First-principles data

compound & symmetry & system & functional & remark & result \\
\hline
Li2PtSb & F-43m & - & r2SCAN & - & average DOS within approximately ±0.2 eV of the Fermi level 0.291 states/eV per atom; average electron speed at the Fermi level 8.603 10⁵ m/s \\
CuAl(10-10) surface & R-3m & d_slab = 7.1 Å & AM05 & - & average DOS within approximately ±0.2 eV of the Fermi level 0.271 states/eV per atom \\
Cs2Rb & Fmmm & (010) surface, 18.9 Å film & PBE & - & average DOS within approximately ±0.2 eV of the Fermi level 1.133 states/eV per atom \\
GaAu(001) surface & Pnma & d_slab = 12.9 Å & PBE & - & average DOS within approximately ±0.2 eV of the Fermi level 0.334 states/eV per atom \\
nickeline (NiAs) & P63/mmc & (10-10) surface, 12.6 Å film & LDA & - & average DOS within approximately ±0.2 eV of the Fermi level 0.642 states/eV per atom \\
bcc Fe & Im-3m & (110) surface, 13.8 Å film & PBE & - & average DOS within approximately ±0.2 eV of the Fermi level 1.004 states/eV per atom; spin polarization near the Fermi level 20.56 %; largest local spin magnetic moment μ_spin 2.609 Bohr magnetons \\
zirconium ditelluride & P-3m1 & atomically thin sheet, 1L & PBE+D3(BJ) & - & average DOS within approximately ±0.2 eV of the Fermi level 0.343 states/eV per atom \\
PtZrSi2(100) surface & Pmn21 & d_slab = 8.1 Å & r2SCAN & - & average DOS within approximately ±0.2 eV of the Fermi level 0.349 states/eV per atom \\
ZrTiN2(110) surface & P4/mmm & d_slab = 8.8 Å & optB88-vdW & - & average DOS within approximately ±0.2 eV of the Fermi level 0.448 states/eV per atom \\
Bi2Ca & - & (001)-oriented film, approximately 9 Å thick & LDA (VWN) & doubtful & average DOS within approximately ±0.2 eV of the Fermi level 0.474 states/eV per atom \\
NbRu2Ti & Fm-3m & - & PBEsol & doubtful & average DOS within approximately ±0.2 eV of the Fermi level 0.838 states/eV per atom \\
Sn4Ge3 & C2/m & (001) surface, 12.3 Å film & r2SCAN & doubtful & average DOS within approximately ±0.2 eV of the Fermi level 0.413 states/eV per atom \\
Ni2Ga3 & P-3m1 & - & rSCAN & - & average DOS within approximately ±0.2 eV of the Fermi level 0.261 states/eV per atom \\
W2NbS6 & Cm & - & PBE+D3(BJ) & - & average DOS within approximately ±0.2 eV of the Fermi level 0.341 states/eV per atom \\
Al7Cu(110) surface & Pmmm & d_slab = 4.6 Å & PBEsol & doubtful & average DOS within approximately ±0.2 eV of the Fermi level 0.451 states/eV per atom \\
WTaN2(11-20) surface & P-6m2 & d_slab = 7.3 Å & PBE & - & average DOS within approximately ±0.2 eV of the Fermi level 0.461 states/eV per atom \\
Sn2CuAu(11-20) surface & P-3m1 & d_slab = 4.2 Å & PBEsol+D3 & - & average DOS within approximately ±0.2 eV of the Fermi level 0.467 states/eV per atom \\
CoSBr & Pmmn & atomically thin sheet, 4-layer-thick film & rev-vdW-DF2 & - & average DOS within approximately ±0.2 eV of the Fermi level 0.298 states/eV per atom \\
gallium-I(010) surface & - & d_slab = 15.3 Å & PW91 & doubtful & average DOS within approximately ±0.2 eV of the Fermi level 0.478 states/eV per atom \\
ZnCu5(10-10) surface & P-3m1 & d_slab = 4.4 Å & BLYP & doubtful & average DOS within approximately ±0.2 eV of the Fermi level 0.366 states/eV per atom \\
alpha-tantalum hemicarbide(10-10) surface & - & d_slab = 8.0 Å & PBEsol & - & average DOS within approximately ±0.2 eV of the Fermi level 0.843 states/eV per atom \\
AuPd & Pm-3m & - & PBE & doubtful & average DOS within approximately ±0.2 eV of the Fermi level 0.652 states/eV per atom \\
TaVC2 & P4/mmm & - & r²SCAN+SOC & - & average DOS within approximately ±0.2 eV of the Fermi level 0.484 states/eV per atom; average electron speed at the Fermi level 5.368 10⁵ m/s \\
NiPtGe2 & Pmn21 & - & PBEsol & - & average DOS within approximately ±0.2 eV of the Fermi level 0.297 states/eV per atom \\